Simulation summary

crystal & space group & case & experimental value & functional & remark & result \\
\hline
tetragonal Ni2CoTi(1 0 0) surface & P4/mmm & - & - & r²SCAN & - & surface energy 2.65 J m-2 \\
beta-VTeO4 & - & face: (0 1 0) & - & r2SCAN+U, with faces that a learned potential relaxed and DFT didn't & - & E_f (5 nm NP, from slabs relaxed by MLIP, not DFT) -1.749 eV/atom \\
monoclinic Au2NaSb2 & C2/m & - & - & r2SCAN+rVV10 & - & K_0 54 GPa \\
monoclinic In8Ag8Te7Se8Cl & C2 & - & - & HSEsol & - & cell volume per atom 29.9 A^3/atom \\
orthorhombic lithium hafnate & Cmmm & - & - & HSE06 & - & cell volume per atom 10.6 A^3/atom \\
NaBaMn4As4 & Cmmm & - & - & r²SCAN & - & magnetic moment 0.00 Bohr magnetons per atom \\
orthorhombic Mn5V3Ti4(1 0 0) surface & Amm2 & - & - & r²SCAN & - & surface energy 2.57 J m-2 \\
triclinic NbMnO4 & P-1 & - & - & r²SCAN & - & magnetic moment 0.00 Bohr magnetons per atom \\
NdB6 & Pm-3m & - & - & r²SCAN & - & modulus of rigidity (G) 119 GPa; E 292 GPa \\
Y24Al7IrO48 & P1 & (11-1) surface & - & r²SCAN & - & surface energy 1.10 J m-2 \\
trigonal Hf2ScN3 & P-3m1 & Li in an interstitial position & - & r²SCAN & - & binding energy for single-Li insertion -3.84 eV; voltage on addition of one Li atom -3.84 V; lattice volume expansion due to a single lithium interstitial 6.6 Å³; change in total magnetic moment of the cell on adding one Li atom 0.00 Bohr magnetons \\
rhombohedral AuLuO2 & R-3m & - & - & HSE06 & - & calculated minimum direct energy gap 3.54 eV; calculated E_gap with SO coupling 3.25 eV; mass per unit volume 10.62 g/cm3; E_compound − E_competing phases 31 meV atom⁻¹ \\
Nb2AlC MAX phase & P63/mmc & - & bulk modulus = 165 GPa (sound velocities) & PBEsol & - & K_0 184 GPa \\
tetragonal PtPd3Se4 & P42/m & - & - & r²SCAN & - & K_0 105 GPa \\
WC-type ZrSe & - & - & - & PBEsol & - & modulus of rigidity (G) 79 GPa; E 198 GPa \\
tetragonal GaZnCuS3 & I-42d & - & - & r2SCAN+rVV10 & - & mass per unit volume 4.37 g/cm3; E_compound − E_competing phases 4 meV atom⁻¹; cohesive energy of the solid 3.81 eV/atom \\
tetragonal AlCu2BSe4(1 0 1) surface & I-4 & - & - & r2SCAN+rVV10 & - & semi-local DFT electron affinity (EA) 3.37 eV; ionisation potential from a semi-local functional 5.24 eV \\
cubic Ga2Ni6Nd3(1 1 1) surface & Im-3m & no spin & - & r²SCAN & - & surface energy 1.40 J m-2 \\
ilmenite-type magnesium metagermanate(0001) surface & R-3 & - & - & r²SCAN & - & semi-local DFT electron affinity (EA) 0.97 eV; ionisation potential from a semi-local functional 5.90 eV \\
CuAu-ordered Ga0.5Al0.5As & - & - & - & r2SCAN+rVV10 & - & calculated energy gap 1.47 eV \\
trigonal GeSiTe3 & P-31m & - & - & r²SCAN & - & mass per unit volume 5.31 g/cm3; E_compound − E_competing phases 29 meV atom⁻¹; cohesive energy of the solid 3.14 eV/atom; N(E_F) 0.48 per eV per atom \\
Y4CuTe3 & Cmmm & - & - & r2SCAN+rVV10 & - & cell volume per atom 27.9 A^3/atom \\
rhombohedral SnAs3(0001) surface & R-3m & - & - & r2SCAN+rVV10 & - & surface energy 0.35 J m-2 \\
orthorhombic Al4NiLa & Pmma & - & - & r²SCAN & - & mass per unit volume 4.61 g/cm3; E_compound − E_competing phases 79 meV atom⁻¹; cohesive energy of the solid 4.33 eV/atom; N(E_F) 0.60 per eV per atom \\
hexagonal In3Ir2Sc3(10-10) surface & P-62m & - & - & r2SCAN+rVV10 & - & electron work function 3.98 eV \\
monoclinic Rh7W & C2/m & - & - & r²SCAN & - & K_0 289 GPa \\
monoclinic NiHf2Si2 & C2/m & - & - & r²SCAN & - & formation energy -0.90 eV/atom \\
cubic Rh3Gd & Pm-3m & - & - & r²SCAN & - & modulus of rigidity (G) 76 GPa; E 198 GPa \\
monoclinic TaTi2C2 & C2/c & - & - & r²SCAN & - & modulus of rigidity (G) 137 GPa; E 335 GPa \\
Y2ScGa3O9 & P63cm & - & - & HSE06 & - & magnetic moment 0.00 Bohr magnetons per atom \\
triclinic Ca16GeV15O48 & P-1 & - & - & r2SCAN+U & the magnetic order is undecided & magnetic moment 0.19 Bohr magnetons per atom \\
orthorhombic ordered AlAs0.25P0.75 & Amm2 & - & - & derived from HSE06, and from the study of doping limits (r2SCAN+rVV10, against HSE06's band edges) & - & energy difference between the n-type and p-type doping limits 3.16 eV \\